{"compound": "bare Ag(111)", "system": "ordered monolayer of the sulfonic acid C10H5F17O3S (R-SO3H → RSO3* + ½ H2, R = 1H,1H,2H,2H-perfluorodecyl), 3.47 molecules per nm², 1 per cell", "method": "rev-vdW-DF2", "remark": "this kind of calculation missed its lab check", "height of the monolayer's topmost atom above that of the uncoated surface, excluding hydrogen atoms [angstrom]": 15.0}
{"compound": "bare Rh(111)", "system": "ordered monolayer of the carboxylic acid C13H23F3O2 (R-COOH → RCOO* + ½ H2, R = 12,12,12-trifluorododecyl), 3.22 molecules per nm², 1 per cell", "method": "rev-vdW-DF2", "remark": "this kind of calculation missed its lab check", "height of the monolayer's topmost atom above that of the uncoated surface, excluding hydrogen atoms [angstrom]": 13.2}
{"compound": "clean copper (100) surface", "system": "ordered monolayer of the thiol C6HF5S (R-SH → RS* + ½ H2, R = pentafluorophenyl), 2-molecule cell, 3.16 molecules/nm²", "method": "rev-vdW-DF2", "remark": "this kind of calculation missed its lab check; without the metal adatoms that real thiolates bind", "height of the monolayer's topmost atom above that of the uncoated surface, excluding hydrogen atoms [angstrom]": 7.4}
{"compound": "adsorbate-free θ-phase TaN(0001) with Ta as the top layer", "system": "ordered monolayer of the amine C12H27N (R-NH2 → RNH2*, R = dodecyl), 1-molecule cell, 4.48 molecules/nm²", "method": "rev-vdW-DF2", "remark": "this kind of calculation missed its lab check", "height of the monolayer's topmost atom above that of the uncoated surface, excluding hydrogen atoms [angstrom]": 14.6}
{"compound": "clean tantalum (110) surface", "system": "ordered monolayer of the phosphonic acid C7H9O3P (R-PO(OH)2 → RPO3H* + ½ H2, R = benzyl), 2-molecule cell, 4.35 molecules/nm²", "method": "rev-vdW-DF2", "remark": "this kind of calculation missed its lab check", "height of the monolayer's topmost atom above that of the uncoated surface, excluding hydrogen atoms [angstrom]": 8.0}
{"compound": "bare rutile TiO2(110)", "system": "ordered monolayer of the carboxylic acid C13H23F3O2 (R-COOH → RCOO* + H*, R = 12,12,12-trifluorododecyl, H* on a surface anion), 2.61 molecules per nm², 1 per cell", "method": "rev-vdW-DF2", "remark": "this kind of calculation missed its lab check; sensitive to the slab's thickness", "height of the monolayer's topmost atom above that of the uncoated surface, excluding hydrogen atoms [angstrom]": 10.4}
{"compound": "bare Nb(110)", "system": "ordered monolayer of the thiol C4H10S (R-SH → RS* + ½ H2, R = butyl), 5.21 molecules per nm², 2 per cell", "method": "rev-vdW-DF2", "remark": "this kind of calculation missed its lab check", "height of the monolayer's topmost atom above that of the uncoated surface, excluding hydrogen atoms [angstrom]": 6.5}
{"compound": "clean gold (111) surface", "system": "ordered monolayer of the amine C8H19N (R-NH2 → RNH2*, R = octyl), 2-molecule cell, 5.49 molecules/nm²", "method": "rev-vdW-DF2", "remark": "this kind of calculation missed its lab check; without the herringbone reconstruction; not every molecule is bonded to the surface", "height of the monolayer's topmost atom above that of the uncoated surface, excluding hydrogen atoms [angstrom]": 11.8}
{"compound": "clean MgO(100) surface", "system": "ordered monolayer of the sulfonic acid C8H18O3S (R-SO3H → RSO3* + H*, R = octyl, H* on a surface anion), 1-molecule cell, 3.79 molecules/nm²", "method": "rev-vdW-DF2", "remark": "this kind of calculation missed its lab check", "height of the monolayer's topmost atom above that of the uncoated surface, excluding hydrogen atoms [angstrom]": 9.6}
{"compound": "uncovered (0001) surface of the hexagonal phase of La2O3", "system": "ordered monolayer of the phosphonic acid C10H6F17O3P (R-PO(OH)2 → RPO3H* + H*, R = 1H,1H,2H,2H-perfluorodecyl, H* on a surface anion), 2-molecule cell, 3.74 molecules/nm²", "method": "rev-vdW-DF2", "remark": "this kind of calculation missed its lab check; protons moved, so the layer isn't quite the equation's product; includes a rearrangement of the surface", "height of the monolayer's topmost atom above that of the uncoated surface, excluding hydrogen atoms [angstrom]": 16.1}
{"compound": "clean nickel (111) surface", "system": "ordered monolayer of the carboxylic acid C13H23F3O2 (R-COOH → RCOO* + ½ H2, R = 12,12,12-trifluorododecyl), 1-molecule cell, 3.85 molecules/nm²", "method": "rev-vdW-DF2", "remark": "this kind of calculation missed its lab check", "height of the monolayer's topmost atom above that of the uncoated surface, excluding hydrogen atoms [angstrom]": 14.2}
{"compound": "bare tetragonal SrTiO3(001), TiO2-ended", "system": "ordered monolayer of the amine C6H7N (R-NH2 → RNH2*, R = phenyl), 1-molecule cell, 3.3 molecules/nm²", "method": "rev-vdW-DF2", "remark": "this kind of calculation missed its lab check", "height of the monolayer's topmost atom above that of the uncoated surface, excluding hydrogen atoms [angstrom]": 4.6}